Computed values

r2SCAN+rVV10 run on short-circuited Pt(111)/Hf0.5Zr0.5O2(111)/Pt(111) capacitor with the film in the ferroelectric Pca2_1 phase, 6 cation planes thick, ordered alloy, fcc Pt strained to fit the film, abrupt single-domain model, polarization counted from cubic fluorite, with Y in place of all the outermost cations and 1/2 O removed for each outermost cation at its top interface (remark: not checked against measurements; an electrode reconstructed; such voltages were far off in lab checks, mostly with the wrong sign) finished: built-in bias Vbi (TE minus BE electron barrier, D = 0) = 0.75 V
r2SCAN+rVV10 run on bulk diffusion of C in Mo (remark: the same calculation in r2SCAN missed its lab check) finished: total activation energy for diffusion = 1.34 eV
HISS + one-dimensional multiphonon theory with HSE06 coupling run on monoclinic ZrO2 [P2_1/c, monoclinic], N_i, N↑ − N↓ equivalent to 1 μB at q = +2 and 0 μB at q = +1 (remark: the host also self-traps holes; depends on where the coupling is taken; such values missed their lab check badly, and real capture can be far faster) finished: direct nonradiative multiphonon hole capture cross section at room temperature, initial charge state +1 = 2.7e-17 cm²
ωB97M-V/SMD//B3LYP-D4 run on TS-2 of aqueous OH⁻ attack, with N(CH3)4⁺, cleaving the Ge–Si bond in GeH(SiH3)(OH)-SiH3, a SiGe cluster model, 3 further explicit waters, etchant at 1 mol/L, its parts already together, direct path with no adduct; at this point: H transfer finished: IAO-derived charge of the germanium center = 0.98 e, leaving-silicon IAO charge = -0.01 e
TASK run on oxygen vacancy (V_O) close to the interface between amorphous ZrO2 and amorphous SiO2, d = 4.0 Å from interface 2 into a-ZrO2, local coordination 3 × Zr (remark: one site in one model; the same calculation in HSE06 missed its lab check) finished: effective electron correlation energy, U_eff, of the defect in charge state 0 = 1.23 eV
HSE06 ΔSCF on r2SCAN geometries run on Ga2O3 in the amorphous state, nearest metal to an H on metal at an O vacancy holding one H (charge -1; with two electrons trapped on metals) (remark: not checked against measurements; a learned potential made the glass; without the cell's charged background, about 0.2 eV higher per unit of positive charge; some sites aren't minima in HSE06; some sites include a lasting rearrangement of the glass) finished: site-averaged Ga 2p CLS (24 Ga sites, site BE minus mean Ga BE in the defect-free film) = -0.30 eV, ΔEB(Ga 2p) relative to the Ga average in the defect-free film (minimum of 24 Ga sites) = -0.86 eV, maximum ΔEB(Ga 2p) over 24 Ga-occupied sites, referenced to the mean for Ga in the defect-free film = 0.43 eV, mean Ga 2p binding-energy shift of the 7 sites coordinated by 3 O and 1 H, referenced to the mean for Ga in the defect-free film = -0.27 eV, mean Ga 2p binding-energy shift of the 16 sites coordinated by 4 O and 1 H, referenced to the mean for Ga in the defect-free film = -0.29 eV
DD-r2SCAN run on HfO2 [Pca21], N on O's site, on the O site with 4 Hf neighbours at a mean 2.18 Å, net spin 0 μB at charge +5 and 1 μB at charge +4, in a metastable form at charge +4 (remark: it has rearranged away from the named sites; one charge is never the lowest (negative U); an unsure charge correction; a lower structure may be missing; such values missed their lab check) finished: reorganisation energy λ for q = +5, starting at the q = +4 equilibrium geometry = 1.47 eV, Huang–Rhys factor on the q = +5 potential energy surface, starting from the q = +4 structure = 70, accepting-mode phonon energy ħΩ for charge state +5, along the +5/+4 configuration coordinate = 18 meV, reorganisation energy λ for q = +4, starting at the q = +5 equilibrium geometry = 1.44 eV, Huang–Rhys factor on the q = +4 potential energy surface, starting from the q = +5 structure = 65, accepting-mode phonon energy ħΩ for charge state +4, along the +5/+4 configuration coordinate = 19 meV
LAK on r2SCAN geometries run on amorphous Ga-Zn oxide (Ga:Zn = 1:1), H atom (of a hydroxyl; nearest O at 0.971 and 2.16 Å; its O has Ga at 1.85 Å (which has 4 O), Zn at 1.97 Å (4 O)) at interstitial H (charge +1; as a hydroxyl; nearest metals Ga at 2.4 Å, Zn at 2.6 Å, Ga at 2.7 Å, Zn at 2.9 Å and Ga at 3.1 Å) (remark: such values missed their lab check, which had only other elements; a learned potential made the glass) finished: quadrupolar coupling C_Q(²H) = 0.277 MHz, EFG asymmetry parameter η = 0.06
r2SCAN on HSE06 geometries run on 3C-SiC, Mo_Si, 3C polytype, charge +1, spin 1/2, about D2d symmetry, nucleus: C with 4 Si at 1.88 to 1.89 Å, 3.63 Å from the atom with the most spin, mean of 4 alike finished: site spin magnetisation (Voronoi-cell integration) = -0.001 electrons
r²SCAN run on amorphous Ga-Zn-O with Ga:Zn = 1:2, Ga atom (bonded to 4 O; 3.85 Å from the defect) at an O vacancy holding one H (charge -1; as H on metal; the missing O was bonded to 1 Ga and 2 Zn; nearest metals Zn at 1.4 Å, Ga at 1.6 Å, Zn at 2.3 Å, Zn at 3.2 Å and Zn at 3.3 Å) (remark: such values missed their lab check; a learned potential made the glass; metals trap two of the electrons, and in HSE06 such forms are almost never as stable as charge +1) finished: ⁷¹Ga quadrupole coupling C_Q (eQV_zz/h) = -11.0 MHz, EFG asymmetry parameter η = 0.19
transition-state theory with Eckart tunneling on PBE0-D3(BJ)//ωB97X-D3(BJ) run on gas-phase addition pathway from OsO4 + GeH4 to OsO2(GeH3O)(OH) (remark: not checked against measurements; may be far slower at low pressure) finished: log10 of the bimolecular rate constant in cm³/(molecule·s) at 100 °C (high-pressure limit) = -19.8, log10 of the bimolecular rate constant in cm³/(molecule·s) at 200 °C (high-pressure limit) = -18.3, log10 of the bimolecular rate constant in cm³/(molecule·s) at 300 °C (high-pressure limit) = -17.2, log10 of the bimolecular rate constant in cm³/(molecule·s) at 400 °C (high-pressure limit) = -16.4
transition-state theory on rev-vdW-DF2//r2SCAN+rVV10 run on single-silanol-terminated (101) surface of α-cristobalite SiO2 with a hydroxyl density of 4.9 nm⁻², etch step (*O)Si(CH3)3 + HF(g) + H2O(g) → *OH + H2O(g) + SiF(CH3)3(g) (HF breaking the last Si-O back bond, with H2O as the proton's relay), lateral cell size: 1.63 nm² (remark: r2SCAN+rVV10 missed its lab check on barriers) finished: log₁₀[k(25 °C)/s⁻¹] for reaction from the adsorbed complex = -12.5, log₁₀[k(250 °C)/s⁻¹] for reaction from the adsorbed complex = -2.1, log₁₀[k(600 °C)/s⁻¹] for reaction from the adsorbed complex = 3.4
PBEsol on HSE06 geometries run on amorphous ZrO2 on amorphous Al2O3, O vacancy (charge 0; 1.9 Å into the amorphous ZrO2 from the interface; nearest its centre are Zr at 2.0 Å, Zr at 2.1 Å and Zr at 2.2 Å) in a stack (remark: atoms' shifts narrowly missed their lab check; one small model of the interface) finished: initial-state O 1s binding energy shift due to the defect, for a single atom 2.8 Å from the defect centre = 0.25 eV, initial-state O 1s binding energy shift due to the defect, for a single atom 2.9 Å from the defect centre = 0.01 eV, change in O 1s binding energy on introducing the defect (initial-state model, 2-atom average at 3.0 Å from the defect centre) = 0.06 eV, initial-state O 1s binding energy shift due to the defect, for a single atom 3.1 Å from the defect centre = -0.01 eV, initial-state O 1s binding energy shift due to the defect, for a single atom 3.3 Å from the defect centre = -0.02 eV, initial-state Zr 3d binding energy shift due to the defect, for a single atom 3.5 Å from the defect centre = -0.05 eV
RPBE//rev-vdW-DF2 run on N2H4* + I* → NH2NH* + HI* on Cu(111) (remark: the path's real top is probably higher; a lower minimum lies just before the saddle; only an estimate, as no saddle converged) finished: activation energy Ea (reference: reactants adsorbed separately) = 1.98 eV
DD-RSH-CAM run on zinc-blende GaSb, Ga-site vanadium (remark: an unsure finite-size correction; this method missed its lab check on levels) finished: ZPL of the conduction-band-to-defect transition (initial charge state 0) = 0.55 eV
HSE06 run on oxygen vacancy with F added, close to the interface between Al2O3 and As-terminated In0.5Ga0.5As(001), interface 1 (upper In0.5Ga0.5As(001), As-terminated, against Al2O3) + 1.8 Å into a-Al2O3 (remark: one site in one model; not checked against measurements) finished: binding energy with respect to atomic F (positive = exothermic binding), q = 0 → 0 = 5.69 eV, binding energy with respect to atomic F (positive = exothermic binding), q = -1 → -1 = 6.48 eV, F binding energy Eb (free-atom reference, EF at the In0.5Ga0.5As VBM, positive = bound) = 6.24 eV, binding energy with respect to free atomic fluorine for a mid-gap Fermi level in In0.5Ga0.5As (positive means favourable) = 5.98 eV, energy released on binding a free F atom with the Fermi level at the bottom of the In0.5Ga0.5As conduction band = 5.77 eV